First-principles data

tetragonal Li2 Nb1 O6 Ta1 (space group P4/mmm, No. 123)
functional: PBE
harmonic average of the effective mass of holes over crystal directions: 1.697 m_0

tetragonal O6 Pb2 Ti1 Zr1 (space group I4mm, No. 107), +1% uniaxial strain along [001]
functional: PBE
harmonic average of the effective mass of holes over crystal directions: 0.556 m_0
E_strain: -0.048 meV atom⁻¹
uniaxial tensile stress (negative in compression): 0.124 GPa